Calculated properties

compound; space group; case; method; remark; result
elementary step c-(C(CH)CHCHCHCH)* → CHCHCHCHCCH* on the silicon-terminated PtSi(011) surface (cell with b < a < c); -; -; r2SCAN+rVV10//rev-vdW-DF2; the same calculation in rev-vdW-DF2 missed its lab check; activation barrier from the adsorbed reactant 1.80 eV
rutile GeO₂; P4₂/mnm; substitutional Mg on the Ge site; DD-RSH-CAM; -; "zero phonon line (electron capture at charge -1) 3.20 eV; relaxation energy (electron capture at charge -1) 1.52 eV; mean phonon energy (electron capture at charge -1) 61 meV; lower bound on the Huang Rhys factor (electron capture at charge -1) 24.9; classical barrier to nonradiative capture (electron capture at charge -1) 0.46 eV; emission peak if radiative (electron capture at charge -1) 1.68 eV"
HF/Si(100) at a coverage of 0.8 HF per nm² (starting from the clean p(2×2) buckled-dimer surface); -; recoil ejection of SiF from the surface, SiF group with 3 Si–Si bonds to the solid and its Si at 1.49 Å below the outermost atom, launched as a whole along the outward normal, 1.18 nm² surface cell, T = 0 K; r2SCAN meta-GGA; Bader's method divides the host's own bonds unreliably; "Bader charge of the kicked Si (before the kick) 0.84 e; mean Bader charge of the Si bonded to it (before the kick) 0.17 e"
alpha-quartz SiO2; P3221; N on O's site, charge +1, spin 1, about C1 symmetry, nucleus: O with 2 Si at 1.59 to 1.64 Å, 2.6 Å from the atom with the most spin; r2SCAN on HSE06 geometries; HSE06, which gave the structure, may spread the hole too far; "quadrupole coupling eQVzz/h of ¹⁷O -4.64 MHz; net spin on the atom (in its Voronoi cell) 0.077 electrons"
the gas-phase silylation Cu(iPr-amd) + SiH4 → Cu(SiH3) + HiPr-amd; -; HiPr-amd: N,N'-diisopropylacetamidine, iPr-amd: N,N'-diisopropylacetamidinate; ωB97X-D3(BJ); -; "Cu-Si distance (new bond in the first product) 2.25 Å; Cu-Si Mayer bond order (new bond in the first product) 1.07; Hirshfeld charge on the Cu in the first product 0.23 e; H-N distance (new bond in the second product) 1.01 Å; H-N Mayer bond order (new bond in the second product) 0.98"
the gas-phase reaction HfH(OMe)3 → HfH(OMe)2 + OMe; -; -; PBE0-D3(BJ); -; "Hf-O distance to the leaving ligand in the reactant 1.904 Å; total Wiberg-Mayer bond order to the leaving ligand 1.02; relaxed force constant of the bond that breaks 418 N/m; Bader charge on the leaving ligand in the reactant -0.66 e; electronic dissociation energy to unrelaxed fragments 532 kJ/mol"
gaseous bis(1-dimethylamino-2-propoxo)nickel (Ni(dmap)2); -; Ni atom (bonded to 2 O and 2 N), free molecule; HSE06 ΔSCF on r2SCAN+rVV10 geometries; "its lab check passed, but lacked some of these elements; functionals disagree widely; less sure for a transition metal in a compound"; core-level Ni 2p3/2 binding-energy shift (relative to Ni bonded to 4 C in gaseous Ni(CO)4) -1.63 eV
SiMe3(NMe2) adsorbed on hydroxylated monoclinic HfO2(001), with 7.6 bridging OH per nm²; -; not dissociated, surface concentration 0.95E14 cm-2; RPA+rSE@PBEsol//r2SCAN+rVV10; not checked against measurements; adsorption energy (negative if bound) -0.93 eV
the (111)[1-10] symmetric tilt grain boundary in rutile TiO2; -; -; r2SCAN meta-GGA; "not checked against measurements; may depend on the cell's size"; work of separation 1.97 J/m²
Au; Fm-3m; free-standing 3.1 nm thick (100) film, 15 atomic layers; r2SCAN meta-GGA; not checked against measurements; "excess energy over the bulk crystal (0 K) 0.074 eV/atom; excess energy per nominal surface area (0 K) 1.04 J/m²"
GaN; -; substitutional Ni on the Ga site, charge -1, spin 1, about C1 symmetry, nucleus: N with 3 Ga at 1.91 Å and 1 Ni at 2.02 Å, 2.02 Å from the atom with the most spin; DD-PBE0 on HSE06 geometries; -; "isotropic ¹⁴N hyperfine coupling a 9.86 MHz; axial ¹⁴N hyperfine coupling b (A∥ = a + 2b) 2.02 MHz; quadrupole coupling eQVzz/h of ¹⁴N -0.65 MHz; net spin on the atom (in its Voronoi cell) 0.074 electrons"
gas-phase reaction Mo(CO)5(OH2) → Mo(CO)4(OH2) + CO; -; -; r2SCAN-D4//PBE0-D3(BJ); this method missed its lab check; bond dissociation enthalpy at 298 K 152.6 kJ/mol
SiBr/W(110); -; -; rev-vdW-DF2; -; "net Bader charge on the adsorbate -0.34 e; work function change on adsorption (one adsorbate per 1.14 nm²) 0.18 eV; highest harmonic wavenumber of the adsorbate 502 cm-1"
CH3 adsorbed on bare Ir(111); -; coverage 0.98 per nm², intact; RPBE; -; shortest bond from adsorbate C to surface Ir 2.14 Å
TiN (100), bare; -; butanethiol adsorbed, A = 1.16 nm² per cell; r2SCAN+rVV10; -; "shortest distance from the molecule's S to the surface's Ti 2.68 Å; net Bader charge of the adsorbed molecule -0.04 e"
3C-SiC; F-43m; N on C's site next to interstitial H, in its lowest form at each charge; HSE06 hybrid DFT; "the pair may not be bound; not checked against measurements"; "transition level above valence band (+2/0) 1.19 eV; pressure coefficient of the transition level's height above the valence band (+2/0) 0 meV/GPa; pressure coefficient of the transition level's depth below the conduction band (+2/0) -3 meV/GPa"
the gas-phase dissociative ionization e⁻ + B(SiMe3)Cl2 → B(SiMe3)Cl⁺ + Cl + 2 e⁻; -; -; ωB97M-V//ωB97X-D3(BJ); not checked against measurements; thermochemical threshold energy at 0 K 11.33 eV
gaseous phenol; -; "C atom (bonded to H and 2 C; the 3rd highest in binding energy of 3 such), free molecule"; r2SCAN on r2SCAN+rVV10 geometries; -; "Bader charge of C (ground state) 0.07 e; Bader charge of C (with the core hole, counting its charge) -1.26 e"
the reaction CH3CO* → CH3C* + O* on Co(0001); -; -; harmonic transition-state theory on optB88-vdW//rev-vdW-DF2; the same calculation in rev-vdW-DF2 missed its lab check on barriers; "log10 of the forward rate constant in s⁻¹ (200 °C) 6.1; log10 of the forward rate constant in s⁻¹ (300 °C) 7.3; log10 of the forward rate constant in s⁻¹ (400 °C) 8.1; log10 of the backward rate constant in s⁻¹ (300 °C, per site at unit coverages) 0.3"
a-InGaZnO₄ (cooling rate 3 K/ps); -; In atom (bonded to 6 O at 2.09 to 2.32 Å), quenched sample no. 5, free of defects; r2SCAN with semicore states; "such values missed their lab check, which had only other elements; a learned potential made the glass"; quadrupole coupling C_Q of ¹¹⁵In 158 MHz
SiH₂* dissociation to SiH* + H* at the (111) surface of copper; -; -; rev-vdW-DF2; -; "Si-H distance in the transition state (breaking bond) 2.06 Å; magnitude of the transition state's imaginary frequency (rigid slab) 454 cm-1; net Bader charge on the adsorbate in the transition state 0.07 e; zero-point correction to the forward barrier -0.07 eV"
gas-phase reaction SiH3(NEt2) → SiH2 + HNEt2; -; -; PBE0-D3(BJ); "not checked against measurements; the saddle lies below the separated products"; "activation enthalpy at 298 K (one step) 257.7 kJ/mol; activation entropy at 298 K and 1 bar (one step) -6 J/(mol K)"
reaction Ru(Me-amd)2* → Ru(CH3NC(CH3)NCH2)(Me-amd)* + H* on Al-terminated RuAl(100); -; Me-amd: N,N'-dimethylacetamidinate; rev-vdW-DF2; this method puts whole depositions too far uphill; reaction energy (each species adsorbed separately) -0.07 eV
amorphous gallium zinc oxide with an atomic Ga:Zn ratio of 1:2; -; "Zn atom (bonded to 5 O; 3.98 Å from the defect) at an O vacancy holding one H (charge -1; as H on metal; the missing O was bonded to 2 Ga and 1 Zn; nearest metals Zn at 1.6 Å, Ga at 1.8 Å, Zn at 3.0 Å, Ga at 3.2 Å and Zn at 3.3 Å)"; LAK on r2SCAN geometries; "such values missed their lab check; a learned potential made the glass; metals trap two of the electrons, and in HSE06 such forms are almost never as stable as charge +1"; quadrupole coupling C_Q of ⁶⁷Zn 17.0 MHz